formula, system, method, remark, result
the aqueous oxidation of the Al-As bond of Al(OH)2(H2O)-AsH2 (a cluster model of AlAs) by H2O2, "3 further explicit waters, etchant at 1 mol/L, multistep oxidation", r²SCAN-D4/SMD//B3LYP-D4, "this method missed its lab check; the change with temperature is unreliable; the metal has fewer neighbors than in many solids, so may react far more easily than its film; the metal may hold too few waters; ωB97M-V's barriers on metals are below measured ones", log10 of the per-bond transition state theory rate in s⁻¹ at 80 °C in 1 M etchant 9.6
Al–O scission reaction between HCl and a water-solvated aluminum silicate cluster (Al(OH)2(H2O)-OSi(OH)3), "reactants plus 3 explicit H2O, preformed etchant complex conc. 1 M, incoming group attaches to the metal first", ωB97M-V/C-PCM//B3LYP-D4, "this method missed its lab check; the change with temperature is unreliable; the metal has fewer neighbors than in many solids, so may react far more easily than its film; the metal may hold too few waters; ωB97M-V's barriers on metals are below measured ones; forms with a further bridge, which can be much lower, were left out", log10 of the Eyring rate constant per bond (s⁻¹) at 80 °C and 1 M preassociated etchant 4.2
splitting of the silicon–hydrogen bond of SiH(SiH3)(OH)–H (a cluster mimicking silicon) by the F⁻ anion in water, "with 3 extra explicit water molecules and 1 M etchant, via an associative route", r²SCAN-D4/SMD//B3LYP-D4, this method missed its lab check; the change with temperature is unreliable, log10 of the per-bond transition state theory rate in s⁻¹ at 80 °C in 1 M etchant 2.1
Si-Br bond cleavage in Si(SiH3)3-Br (cluster model of halogen-etched Si) by aqueous HF2⁻, "1 additional explicit water molecule(s), etchant 1 mol/L, associative pathway", r²SCAN-D4/SMD//B3LYP-D4, "this method missed its lab check; the change with temperature is unreliable; rough, as its top isn't a saddle; with so few waters the barrier may be far off", log10 of the per-bond transition state theory rate in s⁻¹ at 80 °C in 1 M etchant 6.7
aqueous acid attack by H3O⁺ on cluster-modeled InP (In(OH)2(H2O)-PH2) with hydrolytic In-P bond rupture, "etchant 1 mol dm⁻³, 1 additional explicit solvent water, hydrolytic cleavage", ωB97M-V/C-PCM//B3LYP-D4, "this method missed its lab check; the change with temperature is unreliable; the metal has fewer neighbors than in many solids, so may react far more easily than its film; the metal may hold too few waters; with so few waters the barrier may be far off; ωB97M-V's barriers on metals are below measured ones", log10 of the per-bond transition state theory rate in s⁻¹ at 80 °C in 1 M etchant -4.9; log10 of the per-bond transition state theory rate in s⁻¹ at 160 °C in 1 M etchant -2.0
the aqueous cleavage of the Si-O bond of Si(OSiH3)(OH)F-OSiH3 (a cluster model of SiO2) by OH⁻ with N(CH3)4⁺, "3 further explicit waters, etchant at 1 mol/L, its parts already together, associative path", r²SCAN-D4/SMD//B3LYP-D4, this method missed its lab check; the change with temperature is unreliable, log10 of the Eyring rate constant per bond (s⁻¹) at 80 °C and 1 M preassociated etchant 4.3
aqueous cleavage of the Si-C bond of Si(OH)2-CH2 in the ring Si(OH)2CH2(SiH2CH2) (a cluster model of SiC or SiCO) by HF2⁻, "with 3 extra explicit water molecules and 1 M etchant, via an associative route", r²SCAN-D4/SMD//B3LYP-D4, this method missed its lab check; the change with temperature is unreliable, log10 of the per-bond transition state theory rate in s⁻¹ at 80 °C in 1 M etchant 1.0
aqueous acid attack by H3O⁺ on cluster-modeled SiO2 (Si(OSiH3)F2-OSiH3) with hydrolytic Si-O bond rupture, "no explicit water beyond the model, etchant concentration 1 mol·L⁻¹, associative mechanism", DLPNO-CCSD(T)/CBS//B3LYP-D4 plus ωB97M-V/SMD solvation, this method missed its lab check; the change with temperature is unreliable; with so few waters the barrier may be far off, log10 of the per-bond transition state theory rate in s⁻¹ at 80 °C in 1 M etchant -4.2; log10 of the per-bond transition state theory rate in s⁻¹ at 160 °C in 1 M etchant -2.2
wet-etch reaction in which aqueous HF2⁻ breaks the Si-Si bond of silicon modeled as a Si(SiH3)(OH)2-SiH3 cluster, "with 4 extra explicit water molecules and 1 M etchant, via an associative route", LC-ωPBE-D3(BJ)/SMD//B3LYP-D4, this method missed its lab check; the change with temperature is unreliable, log10 of the per-bond transition state theory rate in s⁻¹ at 80 °C in 1 M etchant 1.3
F⁻-induced Sn–O bond scission in the SnO2 model cluster Sn(OH)F2-OSn(OH)3 in water, "3 added explicit waters, c(etchant) = 1 mol/L, via initial addition of the new group to the metal", ωB97M-V/C-PCM//B3LYP-D4, "this method missed its lab check; the change with temperature is unreliable; the metal has fewer neighbors than in many solids, so may react far more easily than its film; the metal may hold too few waters; ωB97M-V's barriers on metals are below measured ones; forms with a further bridge, which can be much lower, were left out", log10 of the per-bond transition state theory rate in s⁻¹ at 80 °C in 1 M etchant 2.2
"cleavage of the SiF-Si back bond (the Si-Si bond) by aqueous HF2⁻ and NH4⁺ at a corner of a ten-atom Si cluster capped with H, representing a Si(111) face", "3 additional explicit water molecules, 1 M preassociated etchant, associative pathway", LC-ωPBE-D3(BJ)/SMD//B3LYP-D4, this method missed its lab check; the change with temperature is unreliable, log10 of the Eyring rate constant per bond (s⁻¹) at 80 °C and 1 M preassociated etchant -4.6
oxidation of the Si–Ge bond in the SiGe cluster model Si(GeH3)3-GeH3 by ClO⁻ in water, "one-step oxidation pathway at c_etchant = 1 M, model with 3 additional explicit H₂O", PBE0-D3(BJ)/SMD//B3LYP-D4, "this method missed its lab check; the change with temperature is unreliable; only the oxidant's O transfer was searched, and its Cl transfer may be much faster; ωB97M-V's barriers for Ge and SiGe are far above those from measured etch rates", log10 of the per-bond transition state theory rate in s⁻¹ at 80 °C in 1 M etchant 1.2
oxidation of SiH3-H at the Si-H bond by aqueous H2O2 in the presence of HCl, "3 more explicit waters, c(etchant) = 1 mol/L, etchant preassembled, oxidation in one step", PBE0-D3(BJ)/SMD//B3LYP-D4, this method missed its lab check; the change with temperature is unreliable; another saddle is lower in this method, log10 of the Eyring rate constant per bond (s⁻¹) at 80 °C and 1 M preassociated etchant -8.3
the aqueous cleavage of the Ta-O bond of TaO(OH)2-OTaO(OH)2 (a cluster model of Ta2O5) by OH⁻, "3 further explicit waters, etchant at 1 mol/L, hydrolysis", r²SCAN-D4/SMD//B3LYP-D4, "this method missed its lab check; the change with temperature is unreliable; the metal has fewer neighbors than in many solids, so may react far more easily than its film; the metal may hold too few waters; ωB97M-V's barriers on metals are below measured ones; forms with a further bridge, which can be much lower, were left out", log10 of the per-bond transition state theory rate in s⁻¹ at 80 °C in 1 M etchant 5.3
Al–N bond cleavage in Al(OH)2(H2O)-NHAl(OH)2(H2O) (a cluster model of AlN) by H2SO4 in aqueous solution, "reactants plus 3 explicit H2O, preformed etchant complex conc. 1 M, incoming group attaches to the metal first", ωB97M-V/C-PCM//B3LYP-D4, "this method missed its lab check; the change with temperature is unreliable; the metal has fewer neighbors than in many solids, so may react far more easily than its film; the metal may hold too few waters; ωB97M-V's barriers on metals are below measured ones; forms with a further bridge, which can be much lower, were left out", log10 of the Eyring rate constant per bond (s⁻¹) at 80 °C and 1 M preassociated etchant 0.7; log10 of the Eyring rate constant per bond (s⁻¹) at 160 °C and 1 M preassociated etchant 3.1
"H2O2/F⁻ oxidation of the Si-Si bond in the silicon cluster model Si(SiH3)2F-SiH3, in water", "nonconcerted oxidation, 3 additional explicit H₂O, 1 M preformed etchant complex", r²SCAN-D4/SMD//B3LYP-D4, this method missed its lab check; the change with temperature is unreliable, log10 of the Eyring rate constant per bond (s⁻¹) at 80 °C and 1 M preassociated etchant 8.1
aqueous germanium–germanium bond oxidation in the Ge(GeH3)(OH)2–GeH3 cluster model of Ge with peracetic acid as the oxidant, "3 additional explicit water molecules, 1 M etchant, stepwise oxidation", r²SCAN-D4/SMD//B3LYP-D4, "this method missed its lab check; B3LYP-D4 and ωB97M-V disagree, so the saddle may be misplaced; ωB97M-V's barriers for Ge and SiGe are far above those from measured etch rates", log10 of the per-bond transition state theory rate in s⁻¹ at 25 °C in 1 M etchant 1.5
Si-Ge bond breaking by HF2⁻(aq) in SiGe modeled as a Si(GeH3)(OH)2-GeH3 cluster, "with 6 extra explicit water molecules and 1 M etchant, via an associative route", ωB97M-V/C-PCM//B3LYP-D4, this method missed its lab check; the change with temperature is unreliable; ωB97M-V's barriers for Ge and SiGe are far above those from measured etch rates, log10 of the per-bond transition state theory rate in s⁻¹ at 80 °C in 1 M etchant 4.5
hydrolysis of the In–N bond in the InN cluster model In(OH)F(H2O)-NHIn(OH)2(H2O) by H2O in aqueous solution, hydrolytic cleavage in neat water with 3 additional explicit waters, ωB97M-V/C-PCM//B3LYP-D4, "this method missed its lab check; the change with temperature is unreliable; the metal has fewer neighbors than in many solids, so may react far more easily than its film; the metal may hold too few waters; ωB97M-V's barriers on metals are below measured ones; forms with a further bridge, which can be much lower, were left out", lg(k/s⁻¹) per bond from Eyring theory in pure H2O at 80 °C 2.9
oxidative attack of H2SO5 on the Ge–Si bond of the Ge(OH)3–SiH3 cluster model of SiGe in water, "nonconcerted oxidation, 3 additional explicit H₂O, 1 M preformed etchant complex", r²SCAN-D4/SMD//B3LYP-D4, this method missed its lab check; the change with temperature is unreliable; ωB97M-V's barriers for Ge and SiGe are far above those from measured etch rates, log10 of the Eyring rate constant per bond (s⁻¹) at 80 °C and 1 M preassociated etchant 2.3; log10 of the Eyring rate constant per bond (s⁻¹) at 130 °C and 1 M preassociated etchant 2.3
aqueous cleavage of the Si-O bond of Si(OH)2-O in the ring Si(OH)2O(SiH2O) (a cluster model of strained SiO2) by H3PO4 with H3O⁺, "3 additional explicit water molecules, 1 M preassociated etchant, associative pathway", PBE0-D3(BJ)/SMD//B3LYP-D4, this method missed its lab check; the change with temperature is unreliable, log10 of the Eyring rate constant per bond (s⁻¹) at 80 °C and 1 M preassociated etchant 6.6; log10 of the Eyring rate constant per bond (s⁻¹) at 160 °C and 1 M preassociated etchant 5.8
Si–N bond rupture upon HF attack on the silicon nitride model compound Si(NH2)3-NH2 in aqueous media, "no explicit water beyond the model, etchant concentration 1 mol·L⁻¹, associative mechanism", DLPNO-CCSD(T)/CBS//B3LYP-D4 plus ωB97M-V/SMD solvation, this method missed its lab check; the change with temperature is unreliable; ωB97M-V's Si-N barriers are far below those from measured etch rates, log10 of the per-bond transition state theory rate in s⁻¹ at 80 °C in 1 M etchant 7.6
the aqueous cleavage of the Al-N bond of Al(OH)2(H2O)-NH2 (a cluster model of AlN) by water, "3 further explicit waters, in pure water, hydrolysis", DLPNO-CCSD(T)/CBS//B3LYP-D4 plus ωB97M-V/SMD solvation, "this method missed its lab check; the change with temperature is unreliable; the metal has fewer neighbors than in many solids, so may react far more easily than its film; the metal may hold too few waters; ωB97M-V's barriers on metals are below measured ones", lg(k/s⁻¹) per bond from Eyring theory in pure H2O at 80 °C 5.7; lg(k/s⁻¹) per bond from Eyring theory in pure H2O at 160 °C 5.6
"wet-etch step in which aqueous HCl breaks the Sn-O bond of Sn(OH)3-OGa(OH)2(H2O) (cluster model of an IGZO- or ITO-type oxide of In, Ga, Zn or Sn)", "reactants plus 3 explicit H2O, preformed etchant complex conc. 1 M, incoming group attaches to the metal first", ωB97M-V/C-PCM//B3LYP-D4, "this method missed its lab check; the metal has fewer neighbors than in many solids, so may react far more easily than its film; the metal may hold too few waters; ωB97M-V's barriers on metals are below measured ones; forms with a further bridge, which can be much lower, were left out", log10 of the Eyring rate constant per bond (s⁻¹) at 25 °C and 1 M preassociated etchant 3.2
splitting of the Si–N linkage of Si(NHSiH3)2(NH2)-NHSiH3 (a molecular model of silicon nitride) by a pair of HF molecules in aqueous media, "3 additional explicit water molecules, 1 M preassociated etchant, associative pathway", LC-ωPBE-D3(BJ)/SMD//B3LYP-D4, this method missed its lab check; the change with temperature is unreliable; ωB97M-V's Si-N barriers are far below those from measured etch rates, log10 of the Eyring rate constant per bond (s⁻¹) at 80 °C and 1 M preassociated etchant 6.7
aqueous-phase Si-C oxidation of Si(OH)F2-CH2SiH3 (cluster model of either SiC or SiCO) by H2SO5, "nonconcerted oxidation, 3 additional explicit H₂O, 1 M preformed etchant complex", r²SCAN-D4/SMD//B3LYP-D4, this method missed its lab check; the change with temperature is unreliable, log10 of the Eyring rate constant per bond (s⁻¹) at 80 °C and 1 M preassociated etchant -1.5; log10 of the Eyring rate constant per bond (s⁻¹) at 130 °C and 1 M preassociated etchant -0.7
F⁻-induced Ge–Si bond scission in the SiGe model cluster GeH2F-SiH3 in water, "with 3 extra water molecules treated explicitly, 1 mol L⁻¹ etchant, direct pathway involving no adduct", LC-ωPBE-D3(BJ)/SMD//B3LYP-D4, this method missed its lab check; the change with temperature is unreliable; ωB97M-V's barriers for Ge and SiGe are far above those from measured etch rates, log10 of the per-bond transition state theory rate in s⁻¹ at 80 °C in 1 M etchant -12.8
aqueous acid attack by H3O⁺ on cluster-modeled TiO2 (Ti(OH)3-OTi(OH)3) with hydrolytic Ti-O bond rupture, hydrolysis in 1 M etchant with 4 extra explicit solvent waters, r²SCAN-D4/SMD//B3LYP-D4, "this method missed its lab check; the change with temperature is unreliable; the metal has fewer neighbors than in many solids, so may react far more easily than its film; the metal may hold too few waters; ωB97M-V's barriers on metals are below measured ones; forms with a further bridge, which can be much lower, were left out", log10 of the per-bond transition state theory rate in s⁻¹ at 80 °C in 1 M etchant 4.6; log10 of the per-bond transition state theory rate in s⁻¹ at 160 °C in 1 M etchant 6.1
Ge-Ge bond cleavage in Ge(GeH3)(OH)2-GeH3 (a cluster model of germanium) by OH⁻ in aqueous solution, "with 4 extra explicit water molecules and 1 M etchant, via an associative route", LC-ωPBE-D3(BJ)/SMD//B3LYP-D4, this method missed its lab check; the change with temperature is unreliable; ωB97M-V's barriers for Ge and SiGe are far above those from measured etch rates, log10 of the per-bond transition state theory rate in s⁻¹ at 80 °C in 1 M etchant -0.4
aqueous acid attack by H3O⁺ on cluster-modeled GeO2 (Ge(OGeH3)(OH)2-OGeH3) with hydrolytic Ge-O bond rupture, "with 3 extra explicit water molecules and 1 M etchant, via an associative route", PBE0-D3(BJ)/SMD//B3LYP-D4, "this method missed its lab check; the change with temperature is unreliable; probably too high, as the hydronium must stay beside the bond", log10 of the per-bond transition state theory rate in s⁻¹ at 80 °C in 1 M etchant 4.2; log10 of the per-bond transition state theory rate in s⁻¹ at 160 °C in 1 M etchant 3.7
aqueous acid attack by H3O⁺ on cluster-modeled Y2O3 (Y(OH)F(H2O)-OY(OH)2(H2O)) with hydrolytic Y-O bond rupture, hydrolysis in 1 M etchant with 3 extra explicit solvent waters, LC-ωPBE-D3(BJ)/SMD//B3LYP-D4, "this method missed its lab check; the change with temperature is unreliable; the metal has fewer neighbors than in many solids, so may react far more easily than its film; the metal may hold too few waters; ωB97M-V's barriers on metals are below measured ones; forms with a further bridge, which can be much lower, were left out", log10 of the per-bond transition state theory rate in s⁻¹ at 80 °C in 1 M etchant 5.9
aqueous silicon–silicon bond oxidation in the Si(OH)3–Si(SiH3)3 cluster model of Si with peracetic acid as the oxidizer, "3 additional explicit water molecules, 1 M etchant, stepwise oxidation", r²SCAN-D4/SMD//B3LYP-D4, this method missed its lab check; the change with temperature is unreliable, log10 of the per-bond transition state theory rate in s⁻¹ at 80 °C in 1 M etchant 2.6